## pyrite-type SiN2, -2% uniaxial strain along [111]
GFN1-xTB (tight binding) results
ΔE vs. the undeformed cell: 6.168 meV per atom
axial stress under uniaxial loading (tensile positive): -12.89 GPa

## AgCaSrAs (F-43m, cubic), on the lattice of SrCaAgSb
evGW0@r2SCAN results
remark: doubtful: the gap is so narrow that the bands may be crossed or inverted
theoretical band gap: 0.08 eV

## ScAgCuIn (F-43m)
HSE results
electronic density of states near the Fermi level (within about 0.2 eV): 0.300 states/eV per atom
mean Fermi velocity ⟨v_F⟩: 7.320 10⁵ m/s

## LiBaAlBi2 (I-4m2)
DFT-LDA results
ΔH_f: -0.62 eV/atom